Simulation summary

SOGGA gives a neutral Y-site vacancy (VY) in Sr₂YS₃ (P3̄m1) (24-atom cell) a density of states within about 0.4 eV of the Fermi energy of 0.170 states/eV per atom.

r²SCAN predicts that a neutral O interstitial in Nb5Ge3 (P63/mcm) (32-atom cell) has a density of states within about 0.4 eV of the Fermi energy of 0.573 states/eV per atom.

PBEsol predicts that a Cr-on-vanadium substitution (Cr_V) in Zr₂VFe₃ (P6₃/mmc) (1 in 6) has a density of states within about 0.4 eV of the Fermi energy of 1.173 states/eV per atom, a degree of spin polarisation around EF of -13.96 %, a total spin moment ms of the cell of 13.73 μB and a max. atomic spin moment ms of 1.125 μB.

HSE06 predicts that hP16-WB₃ (P6₃/mmc) has a density of states within about 0.4 eV of the Fermi energy of 0.063 states/eV per atom.

r²SCAN gives a neutral Zn-on-Rh antisite defect (ZnRh) in TaRhZn₂ (P4mm) (32-atom cell) a density of states within about 0.4 eV of the Fermi energy of 0.453 states/eV per atom.

r²SCAN gives Pd₇Au (Fm3̄m) a density of states within about 0.4 eV of the Fermi energy of 1.482 states/eV per atom.

r²SCAN-L gives Au₆AgIn₂Sb (Cm) a density of states within about 0.4 eV of the Fermi energy of 0.297 states/eV per atom.

OFR2 gives a neutral Hf vacancy (16-fold site) in Hf3Pd2Al7 (C2/m) (36-atom cell) a density of states within about 0.4 eV of the Fermi energy of 0.321 states/eV per atom.

rVV10 gives a neutral Nb-site vacancy (VNb) (site 1 of 2) in SnHfNb₂S₈ (P2/m) (24-atom cell) (remark: doubtful: the cell, or its vacuum, may be too small for this result) a density of states within about 0.4 eV of the Fermi energy of 0.480 states/eV per atom.

HSE06 predicts that a neutral Cu-site vacancy (VCu) (site 3 of 3) in MgSc₆Cu₅ (Cmmm) (36-atom cell) has a density of states within about 0.4 eV of the Fermi energy of 0.564 states/eV per atom.

HSEsol predicts that a neutral Co-on-Si antisite defect (CoSi) in Sc₂CoSi₂ (P4/mbm) (30-atom cell) has a density of states within about 0.4 eV of the Fermi energy of 0.362 states/eV per atom, a degree of spin polarisation around EF of 17.63 %, a total spin moment ms of the cell of 8.135 μB and a max. atomic spin moment ms of 1.813 μB.

PBEsol predicts that TaNbMnB₄ (Imm2) has a density of states within about 0.4 eV of the Fermi energy of 0.331 states/eV per atom, a degree of spin polarisation around EF of 0.36 % and a max. atomic spin moment ms of 1.999 μB.

PBEsol predicts that a Rh-on-Ni substitution (RhNi) in NiSi₂ (Fm3̄m) (1 in 8) has a density of states within about 0.4 eV of the Fermi energy of 0.274 states/eV per atom.

r²SCAN predicts that an In-on-Ta substitution (InTa) in TaPd₂ (Immm) (1 in 9) has a density of states within about 0.4 eV of the Fermi energy of 0.543 states/eV per atom.

r²SCAN predicts that a neutral Sn-site vacancy (VSn) in LaAu₅Ga₂Sn (P4/mmm) (36-atom cell) has a density of states within about 0.4 eV of the Fermi energy of 0.363 states/eV per atom.

HSE06 gives a Ge-on-Au substitution (GeAu) in L10 AuCu (P4/mmm) (25% Ge) a density of states within about 0.4 eV of the Fermi energy of 0.243 states/eV per atom.